compound & space group & system & theory & remark & result \\
\hline
LaTeO$_3$F & No. 2 & +0.5% strain applied along the [100] axis & r2SCAN & - & frequency of the lowest Γ-point optical mode (negative values denote imaginary frequencies) 37.52 cm^-1; mean high-frequency relative permittivity 3.059; polarization-averaged long-wavelength refractive index 1.749 \\
InNaS$_2$ & No. 156 & - & SOGGA & - & heat of formation -0.8 eV/atom \\
MoCs$_2$Cl$_4$Br$_2$ & No. 139 & - & PET-OMat-S (machine-learned potential) & without LO-TO splitting & highest Γ-point phonon frequency 296 cm^-1 \\
MnSr$_2$O$_3$ & No. 71 & +0.5% strain applied along the [010] axis & SevenNet-0 (machine-learned potential) & - & frequency of the lowest Γ-point optical mode (negative values denote imaginary frequencies) 73.96 cm^-1 \\
CrZnF$_6$ & No. 148 & - & MS-B86bl & - & largest single-site spin moment (m$_{max}$) 2.006 μ_B \\
SnGe$_2$Si & No. 25 & - & SevenNet-l3i5 (machine-learned potential) & - & cell volume per atom 25 Å^3/atom \\
VZr$_2$HfN$_4$ & No. 156 & - & r2SCAN & - & cell volume per atom 11 Å^3/atom \\
tetragonal Hf1 Ir2 Ti1 Y1 & I-4m2 & - & PBEsol & - & electronic DOS in a window of about ±0.2 eV centered on the Fermi energy 0.910 states/eV per atom; Hill shear modulus 33.89 GPa; E$_{VRH}$ 94.67 GPa; elastic stiffness c11 180.7 GPa; elastic stiffness c12 137.4 GPa; elastic stiffness c13 128.7 GPa \\
Cs2LiRhBr6 & P-3m1 & - & DD-r²SCANH+SOC & - & calculated VBM–CBM gap 4.5 eV \\
WLiNa$_2$O$_3$F$_3$ & No. 146 & - & PBEsol & - & heat of formation -2.5 eV/atom \\
TiAg$_2$BaF$_8$ & No. 10 & pressurized to 4 GPa & HSE06+BSE & - & binding energy of the first direct exciton 1.318 eV; lowest optically allowed excitonic transition energy 2.367 eV \\
AlIn$_3$SbPAs$_2$ & No. 8 & - & PBEsol & - & heat of formation -0.2 eV/atom \\
MnV$_2$ & No. 139 & under biaxial strain of -1% in the (110) plane & r²SCAN+rVV10 & - & cell volume per atom 12 Å^3/atom \\
LuInSe2 & R3m & - & rVV10 & - & hole eff. mass (directional harmonic avg.) 0.215 m_0 \\
zircon-type hafnium(IV) silicate & - & under biaxial strain of +1% in the (001) plane & HSE06+BSE & - & binding energy of the first direct exciton 1.054 eV; lowest optically allowed excitonic transition energy 6.410 eV; n$_{BSE}$(589 nm) 1.985 \\
Al$_2$CS & No. 115 & - & PBEsol & - & hole eff. mass (directional harmonic avg.) 0.450 m_0; Hill shear modulus 66.66 GPa; E$_{VRH}$ 168.3 GPa; elastic stiffness c11 245.9 GPa; elastic stiffness c12 26.20 GPa \\